* CsGeVF₆ (space group P1): r²SCAN+U absolute value of eQV_zz/h at the germanium nucleus 77.0 MHz, highest Ge NQR frequency 12.8 MHz, Vzz at the V nucleus 6.56 ×10²¹ V/m², EFG asymmetry parameter η at the V site 0.77, absolute value of eQV_zz/h at the vanadium nucleus 8.25 MHz, highest V NQR frequency 1.65 MHz
* TlBr (space group Cmcm): r²SCAN+rVV10 Vzz at the Tl nucleus 3.66 ×10²¹ V/m², EFG asymmetry parameter η at the Tl site 0.62, Vzz at the Br nucleus -1.52 ×10²¹ V/m², EFG asymmetry parameter η at the Br site 0.87, absolute value of eQV_zz/h at the bromine nucleus 11.4 MHz, highest Br NQR frequency 6.36 MHz
* Bi₂Pd₂Sr (space group P2₁/m): r²SCAN+rVV10 interband ε2 at 3 eV 9.0, interband ε2 at 5 eV 7.1
* ThSb₂ (space group P4/nmm): r²SCAN+rVV10 interband ε2 at 0.5 eV 26, interband ε2 at 0.75 eV 19, interband ε2 at 1 eV 21, interband ε2 at 1.25 eV 17, interband ε2 at 1.5 eV 10, interband ε2 at 2 eV 12
* Sn₆Ti₅Hf₅ (space group Amm2): DFT-r2SCAN calculated bandgap energy 0.0 eV
* In₂Cu₂SeS₃ (space group C2): DFT-r2SCAN bulk elastic modulus 70 GPa
* TlInICl (space group R3m): DFT-HSE06 calculated bandgap energy 2.0 eV
* Ga₂PdMg (space group Cmcm): DFT-r2SCAN palladium 4d occupation number per atom 9.3, barycentre of the filled part of the Pd 4d band referenced to the Fermi energy -3.91 eV, gallium 4s occupation number per atom 1.2, barycentre of the filled part of the Ga 4s band referenced to the Fermi energy -6.55 eV, gallium 4p occupation number per atom 2.4, barycentre of the filled part of the Ga 4p band referenced to the Fermi energy -3.42 eV
* CuPt-ordered AlGaAs₂: DFT-r2SCAN effective mass of holes in the a–b plane 0.39 mₑ, mh* (∥ c) 0.59 mₑ
* Mo₃Na₂Te₃O₁₆ (space group C2): r²SCAN shifted to the HSE06 gap n(0) 2.13, electronic dielectric constant 4.52, refractive index at 589 nm 2.20, Δn (long-wavelength limit) 0.082, optical birefringence at 589 nm 0.093, Abbe number 19
* Ga₂Pd₄Mg (space group Cc): DFT-r2SCAN mean Bader basin volume V_Bader of Mg 5.6 Å3, mean Bader basin volume V_Bader of Pd 19.1 Å3, mean Bader basin volume V_Bader of Ga 12.5 Å3
* CsK2PtO2 (space group Pnnm): r²SCAN+rVV10 Pt–O nearest-neighbor distance 1.93 angstrom, K–O nearest-neighbor distance 2.53 angstrom, Cs–O nearest-neighbor distance 3.16 angstrom
* SnSc₄C₂As (space group P6̄m2), 119Sn Mössbauer spectrum: DFT-r2SCAN chemical isomer shift of tin relative to SnO₂ or CaSnO₃ 2.25 mm/s, quadrupole splitting ΔEQ of Sn 3.22 mm/s, Vzz at the Sn nucleus -38.8 ×10²¹ V/m², EFG asymmetry parameter η at the Sn site 0.00
* SrGe₇P₁₂ (space group R3̄): r²SCAN+SOC valence-band spin-splitting energy 0.00 meV, linear spin-splitting coefficient for holes 0.00 eV Å, conduction-band spin splitting 0.00 meV, spin-splitting parameter α of the conduction band 0.00 eV Å
* Y3S4 (space group Cmmm): DFT-r2SCAN (remark: metallic, and in good metals electrons carry most of the heat) K/μ 1.52, longitudinal wave speed cL 5.72 km s⁻¹, shear sound velocity 3.39 km s⁻¹, mean sound velocity vm 3.75 km s⁻¹, Debye temperature θD 387 K, amorphous limit of the lattice thermal conductivity 0.83 W/m·K
* NiPbNa₂Cl₆ (space group R3): r²SCAN+U+rVV10 E(VB) − E(VB−1) in the spin channel of the valence-band maximum 0.12 eV